DFT results

When Cs2LiGaAs2 (cesium lithium gallium arsenide) (Cmce, No. 64) is calculated with HSE06+D3, the magnetic moment is 0.00 μ_B/atom.

We ran r2SCAN+rVV10 on In3Ga3Al2As8 (indium gallium aluminum arsenide) (I-43m, No. 217) and found that its magnetic moment is 0.00 μ_B/atom.

We ran r2SCAN+rVV10 on SnNb2S6 (P-3m1) (remark: the magnetic order is undecided) and found that its magnetic moment is 0.18 μ_B/atom.

We ran r2SCAN on Ac2NTe (P4/nmm) and found that its magnetic moment is 0.00 μ_B/atom.

We ran r2SCAN on intermetallic Pd3PtGa4 (R3, No. 146) and found that its magnetic moment is 0.00 μ_B/atom.

When La3Bi2Ga3O12 (lanthanum bismuth gallium oxide) (P1, No. 1) is calculated with r2SCAN, the magnetic moment is 0.00 μ_B/atom.

When Cd3TeSeS (P3m1, No. 156) is calculated with r2SCAN+rVV10, the magnetic moment is 0.00 μ_B/atom.

We ran r2SCAN on Nd4SmTbTa2N8 (C2, No. 5) (remark: 4f moments left out) and found that its magnetic moment is 0.00 μ_B/atom.

When SbP2 (P2/m, No. 10) is calculated with r2SCAN+rVV10, the magnetic moment is 0.00 μ_B/atom.

When La5Sn3Se (lanthanum tin selenide) (P63/mcm, No. 193) is calculated with r2SCAN+rVV10, the magnetic moment is 0.11 μ_B/atom.

We ran r2SCAN on TlMn7O12 (Im-3) and found that its magnetic moment is 1.30 μ_B/atom.

When MgGa2Al2O7 (magnesium gallium aluminum oxide) (P21/m, No. 11) is calculated with r2SCAN, the magnetic moment is 0.00 μ_B/atom.

We ran r2SCAN on Pd20Te7 (palladium telluride) (R-3, No. 148) and found that its magnetic moment is 0.00 μ_B/atom.

We ran HSE06 on AgPb3SiSe4Br3 (P63, No. 173) and found that its magnetic moment is 0.00 μ_B/atom.

We ran HSEsol on ZnNiF6 (zinc nickel fluoride) (R-3, No. 148) and found that its magnetic moment is 0.00 μ_B/atom.

When rock-salt lanthanum monoxide (Fm-3m, No. 225) is calculated with r2SCAN+rVV10, the magnetic moment is 0.00 μ_B/atom.